Simulation summary

Crystal, Space group, Case, Functional, Remark, Result
cadmium monoxide, "Fm-3m, #225", "vanadium replacing cadmium, 1 in 16", HSE, "doubtful: the k-mesh, or the interpolation on it, may be too coarse", total magnetization of the cell 2.037 μ_B; largest on-site spin moment 1.953 μ_B
C14 Laves phase CaCd2, -, "(10-10) slab, 15.4 Å film", HSE, -, theoretical energy band gap 0.00 eV
LaIrAl2, "R3m, #160", "Co_Ir defect, 1 in 16", HSEsol, -, electronic density of states near the Fermi level (within about 0.4 eV) 0.541 states/eV per atom
PdAu12In6, R-3, -, optB88-vdW, -, theoretical energy band gap 0.00 eV